Computed values

Formula; Symmetry; Case; Theory; Remark; Result
MoHfO4; Cmmm; neutral Hf-site vacancy, supercell size: 24 atoms; r2SCAN+D3(BJ)-ATM; doubtful: the average over energy may be far from the value at the Fermi level itself, and can even change the other way; electronic density of states near the Fermi level (within about 0.4 eV) 0.139 states/eV per atom
KAuO2; Cmcm; (100) surface, 8.7 Å film; DFT-HSE06; -; calculated bandgap energy 2.86 eV
AlRu4Ta3 (110) surface; P4/mmm; 4.3 Å slab; MACE-MPA-0 (machine-learned potential); -; specific surface energy 2.02 J m⁻²
Ba2Sr2Ir2O9; P-3m1; -; DFT-PBEsol; -; ΔEf -1.93 eV per atom
FeLa2LiO6; R-3; Fe-site W, sublattice concentration 1/4; DFT-HSE06; "not the ground state; doubtful: the run may have ended in a false, metastable or unconverged electronic or spin state"; "calculated largest energy gap near the Fermi level 1.598 eV; calculated HOMO-LUMO energy gap ΔEHL 0.541 eV; total spin magnetic moment of the cell 8 μ_B; largest atomic spin magnetic moment 2.516 μ_B"
ordered Hf2Ge0.5Si0.5 (100) surface; I422; 13.1 Å slab; DFT-PBEsol; -; specific surface energy 2.72 J m⁻²
ordered AlAs0.5Sb0.5; C2/m; Sb-site Si, sublattice concentration 1/18; DFT-r2SCAN; -; electronic density of states near the Fermi level (within about 0.4 eV) 0.334 states/eV per atom
CoRuMg2Sb2; C2/c; Co-site Al, sublattice concentration 1/4; DFT-HSE06; doubtful: it includes the strain energy of another functional's geometry; substitution energy -1.21 eV
antiperovskite SnYb3O; Pm-3m; Sn-site Bi, sublattice concentration 1/8; DFT-r2SCAN; -; per-atom volume change ΔV/V0 0.184 %
AlIn2Zr (100) surface; I4/mmm; 4.1 Å slab; r2SCAN+D3(BJ); -; specific surface energy 1.55 J m⁻²
Cr2ReO6 (100) surface; P42/mnm; 9.0 Å slab; HISS; doubtful: the cells may be in different spin or electronic states, so their differences needn't come from the stated change; calculated bandgap energy 1.34 eV
ordered BaSb0.5As0.5; Cm; -; DFT-PBEsol; -; atomic volume 35.2 Å³ per atom
Al2MnGe (001) surface; Cmcm; 15.7 Å slab; DFT (LDA); doubtful; WF 3.92 eV
Hf3Si2 (101) surface; P4/mbm; 6.4 Å slab; DFT-PBEsol; -; calculated bandgap energy 0.00 eV
Nb4Ta2As3P3; Cm; neutral Nb-site vacancy (site 4 of 4), supercell size: 36 atoms; HSE12; -; electronic density of states near the Fermi level (within about 0.4 eV) 0.237 states/eV per atom
Pb3MgS4 (11-20) surface; R-3m; 10.1 Å slab; DFT-r2SCAN; -; specific surface energy 0.46 J m⁻²
indium monotelluride (InTe); -; 2D form; HISS; -; ionization potential (IP) 5.99 eV
dimanganese boride (Mn2B); I4/mcm; -; DFT (LDA); -; electronic density of states near the Fermi level (within about 0.4 eV) 0.994 states/eV per atom
CoY3 (001) surface; Pnma; 9.3 Å slab; DFT-r2SCAN; -; specific surface energy 1.18 J m⁻²
NiIrO4 (001) surface; P2/c; 5.0 Å slab; DFT-HSE06; doubtful; calculated bandgap energy 1.03 eV
Rh2LaP2; P3221; neutral La on the Rh site (site 2 of 2), 30-atom simulation cell, with respect to the elemental phases; DFT-r2SCAN; -; E_form 2.95 eV
MgPd3Au3; P63/m; (10-10) surface, 12.8 Å film; WC; doubtful: it includes the strain energy of another functional's geometry; specific surface energy 1.63 J m⁻²
RuPtNi2Al2; P4mm; (110) surface, 5.9 Å film; DFT-r2SCAN; -; specific surface energy 2.02 J m⁻²
ordered Hf0.5Zr0.5SnS4; C2/m; -; DFT-r2SCAN; -; "avg. distance from Zr to its 6 NNs 2.585 Å; avg. distance from Hf to its 6 NNs 2.556 Å"
CoInSb; F-43m; neutral In-site vacancy, 24-atom simulation cell, with respect to the elemental phases; DFT-r2SCAN; -; E_form 1.36 eV
MgIn2Ga2; P4/mbm; -; AM05; -; electronic density of states near the Fermi level (within about 0.4 eV) 0.437 states/eV per atom
Co2LaGeN; Cmcm; -; DFT-HSE06; doubtful: the cell isn't fully relaxed; atomic volume 15.2 Å³ per atom
FeV3Hf2; R-3m; Hf-site Ta, sublattice concentration 1/8; DFT-HSE06; -; electronic density of states near the Fermi level (within about 0.4 eV) 0.604 states/eV per atom
Mg5Ag4Cu; P4/mmm; Zn substituting for Ag (8-fold site), 1 in 16; DFT-PBEsol; -; substitution energy 0.34 eV
Ba8ZnGa2; C2/m; -; PET-OMat-S (machine-learned potential); -; ΔEf -0.15 eV per atom
AlCo2Ta (110) surface; Fm-3m; 6.2 Å slab; DFT-PBEsol; -; magnetization M 0.00 μ_B/atom
Cu2Sb-type manganese aluminum germanide; P4/nmm; Mn-site Si, sublattice concentration 1/8; DFT-PBEsol; -; "electronic density of states near the Fermi level (within about 0.4 eV) 0.535 states/eV per atom; spin polarization ratio near the Fermi energy -28.43 %; total spin magnetic moment of the cell 10.53 μ_B; largest atomic spin magnetic moment 1.982 μ_B"